Computed values

[SCAN] Sn4S5Se3 (Cm), neutral Se vacancy (site 2 of 3), 24-atom cell, from the pure elements (remark: doubtful: it includes the strain energy of another functional's geometry): formation energy = 1.4 eV
[PET-OMat-S (machine-learned potential)] Zn2STe (No. 156), point defect Te_S[0], pure-element reservoirs, 36-atom supercell: formation energy = 0.5 eV
[MACE-MPA-0 (machine-learned potential)] ZrMoS4 (Pmma), neutral S vacancy (next to 1 Mo and 2 Zr), 24-atom cell, from the pure elements (remark: doubtful: it includes the strain energy of another functional's geometry): formation energy = 2.2 eV
[r2SCAN] spinel cobalt orthosilicate, point defect V_Co[0], pure-element reservoirs, 28-atom supercell (remark: doubtful: it includes the strain energy of another functional's geometry): formation energy = 0.7 eV